Computed values

HSE06 gives Gd3YO (space group #221) (under 0.5 GPa) a DOS near EF (about ±0.2 eV) of 0.482 states/eV per atom, a spin polarization near the Fermi level of 35.82 % and a maximum spin magnetic moment on a single atom of 7.189 μ_B. SOGGA11 gives CaAgGaSe2S (space group #1) (remark: doubtful: it includes the strain energy of another functional's geometry) a formation energy per atom of -0.84 eV atom⁻¹.